DFT results

Compound; Symmetry; Case; Functional; Remark; Result; expt.
rocksalt lanthanum nitride; #225; -; PW91; -; "aggregate compressional wave velocity VP 5.692 km s⁻¹; transverse acoustic velocity vT in polycrystalline form 3.259 km s⁻¹; θD from the mean sound velocity 404.8 K"; Debye temperature 300 K (B1, calorimetric, computed per mole of metal atoms, not per mole of all atoms, low-temperature specific heat)
cubic NiPtSi; #216; +3% biaxial strain in (110), no Poisson relaxation; SevenNet-0 (machine-learned potential); -; "strain energy 28.02 meV atom⁻¹; ⟨σ∥⟩ (tension positive) 9.741 GPa"; -
tetragonal Si3Zr; #139; -; PBE; -; atomic volume 16.0 Å³ per atom; -
cubic iron telluride; #225; -; WC; "not the ground state; doubtful: it includes the strain energy of another functional's geometry"; total energy with respect to the P63/mmc structure 347.7 meV atom⁻¹; -
NbMoSe4; Cm; -; rVV10; -; ΔHf -0.69 eV per atom; -
AsSe4V; -; atomically thin sheet; PBEsol; -; "mean nearest-neighbour distance 2.466 Å; thickness d from the bottommost to the topmost atom 3.246 Å; unit cell dimension a 3.274 Å; lattice constant b 6.245 Å; mean V-site bond distance (CN = 6) 2.462 Å"; -
monoclinic HfPtS4; #12; -; PBE+D3(BJ); -; mean Pt-site bond distance (CN = 6) 2.423 Å; -
cubic LiZn2Zr; #225; under an applied pressure of 2 GPa; r2SCAN; -; "density of states within about 0.2 eV of the Fermi energy 0.404 states/eV per atom; mean magnitude of the group velocity on the Fermi surface 5.961 10⁵ m/s"; -